[r2SCANh] wolframite-type scandium tantalate: formation energy from the elements = -3.5 eV per atom
[r²SCAN] W2Si (Fddd): calculated density = 15.21 g/cm^3, signed distance to the hull of all other phases (positive above) = -1 meV atom⁻¹, cohesive energy = 7.03 eV per atom, electronic DOS g(E_F) = 0.39 per eV per atom
[HSE06] Ca2SiB2O7 (P-421m): calculated E_g = 7.7 eV
[r²SCAN] orthorhombic MnOs (Pmma): net magnetic moment μ = 0.0 μ_B/atom
[the RPA on formation and cohesion (on r2SCAN's orbitals)] rhombohedral magnesium cyanamide (R-3m): formation energy E_f at the RPA level = -0.67 eV per atom, RPA atomization energy per atom = 5.17 eV per atom [experimental value: formation enthalpy = -60.3 kcal/mol (298 K)]
[r²SCAN] monoclinic BaSrMgSi2O7 (P2_1): calculated density = 3.98 g/cm^3, signed distance to the hull of all other phases (positive above) = 1 meV atom⁻¹, cohesive energy = 6.13 eV per atom
[HSE06] Li4InF7 (F-43m): calculated E_g = 8.1 eV
[r²SCAN] YAgHg2F8 (I-4m2): K_0 = 97 GPa